Computed values

At the rev-vdW-DF2 level, a layer of atomic N on the Si/Ti-terminated C54-TiSi2(131) surface (axes a < b < c, 9.5 N atoms/nm²) (remark: this method missed its lab check on pure metals; the layer reconstructs the surface, and other reconstructions may be lower) shows an E_ads per N atom vs. gas-phase NH3 − (3/2) H2, negative when exothermic of -0.29 eV.

At the BEEF-vdW on rescaled rev-vdW-DF2 geometries level, a layer of atomic N on the Al/Ru-terminated RuAl(110) surface (5.3 N atoms/nm²) (remark: the same calculation in rev-vdW-DF2 missed its lab check on pure metals) shows an E_ads per N atom vs. gas-phase NH3 − (3/2) H2, negative when exothermic of 0.31 eV.

At the BEEF-vdW on rescaled rev-vdW-DF2 geometries level, a layer of atomic N on the ferromagnetic Co(0001) surface (4.2 N atoms/nm²) (remark: the same calculation in rev-vdW-DF2 missed its lab check on pure metals) shows an E_ads per N atom vs. gas-phase NH3 − (3/2) H2, negative when exothermic of 0.66 eV.

According to r2SCAN+rVV10 on rescaled rev-vdW-DF2 geometries, a layer of atomic N on the Mo(100) surface (10.1 N atoms/nm²) (remark: the same calculation in rev-vdW-DF2 missed its lab check on pure metals) has an E_ads per N atom vs. gas-phase NH3 − (3/2) H2, negative when exothermic of -1.14 eV.